{"compound": "amorphous phase of In-Ga-Zn-O with 4:2:3 cation stoichiometry", "system": "96 O atoms, no defects, quench #3", "method": "LAK on r2SCAN geometries", "remark": "such values missed their lab check; a learned potential made the glass", "mean size of the quadrupole coupling C_Q of ¹⁷O (over all) [MHz]": 3.25, "mean size of the quadrupole coupling C_Q of ¹⁷O (over the 46 bonded to 3 metals) [MHz]": 4.35, "mean size of the quadrupole coupling C_Q of ¹⁷O (over the 50 bonded to 4 metals) [MHz]": 2.25}
{"compound": "glassy InGaZnO4", "system": "96 O atoms, no defects, quench #7", "method": "HSE06 on r2SCAN geometries", "remark": "such values missed their lab check; a learned potential made the glass", "mean size of the quadrupole coupling C_Q of ¹⁷O (over all) [MHz]": 3.68, "mean size of the quadrupole coupling C_Q of ¹⁷O (over the 42 bonded to 3 metals) [MHz]": 4.86, "mean size of the quadrupole coupling C_Q of ¹⁷O (over the 54 bonded to 4 metals) [MHz]": 2.76}
{"compound": "amorphous phase of In-Ga-Zn-O with 2:2:1 cation stoichiometry", "system": "98 O atoms, no defects, quench #2", "method": "r2SCAN with semicore states", "remark": "such values missed their lab check; a learned potential made the glass", "mean size of the quadrupole coupling C_Q of ¹⁷O (over all) [MHz]": 4.06, "mean size of the quadrupole coupling C_Q of ¹⁷O (over the 65 bonded to 3 metals) [MHz]": 4.86, "mean size of the quadrupole coupling C_Q of ¹⁷O (over the 31 bonded to 4 metals) [MHz]": 2.50}
{"compound": "amorphous phase of In-Ga-Zn-O with 5:1:6 cation stoichiometry", "system": "90 O atoms, no defects, quench #4", "method": "r2SCAN meta-GGA", "remark": "such values missed their lab check; a learned potential made the glass", "mean size of the quadrupole coupling C_Q of ¹⁷O (over all) [MHz]": 3.05, "mean size of the quadrupole coupling C_Q of ¹⁷O (over the 23 bonded to 3 metals) [MHz]": 4.44, "mean size of the quadrupole coupling C_Q of ¹⁷O (over the 65 bonded to 4 metals) [MHz]": 2.61}
{"compound": "amorphous In-Ga-Zn oxide (In:Ga:Zn = 3:1:2)", "system": "96 O atoms, defect-free, quenched sample 4", "method": "r2SCAN with semicore states", "remark": "such values missed their lab check; a learned potential made the glass", "mean size of the quadrupole coupling C_Q of ¹⁷O (over all) [MHz]": 3.32, "mean size of the quadrupole coupling C_Q of ¹⁷O (over the 34 bonded to 3 metals) [MHz]": 4.63, "mean size of the quadrupole coupling C_Q of ¹⁷O (over the 61 bonded to 4 metals) [MHz]": 2.61}
{"compound": "amorphous In-Zn oxide (In:Zn = 1:3)", "system": "81 O atoms, defect-free, quenched sample 1", "method": "HSE06 on r2SCAN geometries", "remark": "such values missed their lab check; a learned potential made the glass", "mean size of the quadrupole coupling C_Q of ¹⁷O (over all) [MHz]": 2.69, "mean size of the quadrupole coupling C_Q of ¹⁷O (over the 7 bonded to 3 metals) [MHz]": 3.92, "mean size of the quadrupole coupling C_Q of ¹⁷O (over the 73 bonded to 4 metals) [MHz]": 2.58}
{"compound": "amorphous phase of In-Ga-Zn-O with 1:1:4 cation stoichiometry", "system": "no defects introduced", "method": "r2SCAN with semicore states", "remark": "such values missed their lab check; a learned potential made the glass", "mean size of the quadrupole coupling C_Q of ¹⁷O (mean over 4 quenched samples) [MHz]": 3.05, "mean size of the quadrupole coupling C_Q of ¹⁷O (lowest of 4 quenched samples) [MHz]": 2.96, "mean size of the quadrupole coupling C_Q of ¹⁷O (highest of 4 quenched samples) [MHz]": 3.10, "scatter (1σ) of the mean size of the quadrupole coupling C_Q of ¹⁷O (over 4 quenched samples) [MHz]": 0.06, "mean size of the quadrupole coupling C_Q of ⁶⁷Zn (mean over 4 quenched samples) [MHz]": 20.5, "mean size of the quadrupole coupling C_Q of ⁶⁷Zn (lowest of 4 quenched samples) [MHz]": 18.8}
{"compound": "amorphous phase of In-Ga-Zn-O with 10:1:1 cation stoichiometry", "system": "105 O atoms, no defects, quench #4", "method": "r2SCAN meta-GGA", "remark": "such values missed their lab check; a learned potential made the glass", "mean size of the quadrupole coupling C_Q of ¹⁷O (over all) [MHz]": 3.16, "mean size of the quadrupole coupling C_Q of ¹⁷O (over the 40 bonded to 3 metals) [MHz]": 4.71, "mean size of the quadrupole coupling C_Q of ¹⁷O (over the 65 bonded to 4 metals) [MHz]": 2.20}